Simulation summary

Cs3GaF6 (Fm-3m); r2SCAN, of the electrons alone, at long wavelengths; optical index n: 1.500; linear birefringence: 0.000
potassium hexafluorosilicate (P-3m1); PBEsol, of the electrons alone; optical index n: 1.420; linear birefringence: 0.013; vs expt.: K2SiF6 (hieratite, cubic, Fm-3m): refractive index 1.339 (at 589 nm)
ZnZrF6 (Fm-3m); r2SCAN, of the electrons alone, at long wavelengths; optical index n: 1.452; linear birefringence: 0.000
Rb2GeF6 (P-3m1); r2SCAN, of the electrons alone, at long wavelengths; optical index n: 1.439; linear birefringence: 0.015; vs expt.: Rb2GeF6 (phase not stated): refractive index 1.3898 (at 589 nm, least principal value)
YCuZnP2 (P3m1); r2SCAN, of the electrons alone, at long wavelengths; optical index n: 3.950; linear birefringence: 0.167
Sr2ScSbO6 (Fm-3m); r2SCAN, of the electrons alone, at long wavelengths; optical index n: 1.970; linear birefringence: 0.000
CdAgLaP<sub>2</sub> (P3m1); r2SCAN, of the electrons alone, at long wavelengths; optical index n: 3.640; linear birefringence: 0.043